## AB-type thermal Ir ALD on Ir(211) (A = Ir(cod)(MeCp), B = N2H4), doses: 10 Pa for 2 s then 100 Pa for 10 s, with 5 s purges, cod: 1,5-cyclooctadiene
a mean-field microkinetic model on RPBE//rev-vdW-DF2 (worse than guessing on published processes) results
remark: this model missed its lab check; every site acts as a step edge in the model; the precursor already loosens a ligand as it lands; the model has no sink for the precursor's carbon, so any that stays limits growth; self-limited growth
net number of Ir atoms deposited per unit area per cycle at 300 °C: 0.99 atoms/nm²
net number of Ir atoms deposited per unit area per cycle at 400 °C: 0.63 atoms/nm²